First-principles data

## clean germanium (111) surface with a 2×2 array of adatoms, reaction PH2C(CH3)3(g) → PHC(CH3)3* + H* (dissociative adsorption; PHC(CH3)3 goes to the Ge rest atom and H to the Ge adatom) at an adatom and the nearest rest atom (bare Ge and bare Ge), 1.66 nm² surface cell
r²SCAN+rVV10 results
P-Ge distance at the transition state (a bond that the reaction forms): 2.39 Å
H-Ge distance at the transition state (a bond that the reaction forms): 1.75 Å
P-H distance at the transition state (a bond that the reaction breaks): 1.83 Å
lower bound on the transition state's imaginary frequency: 742 cm-1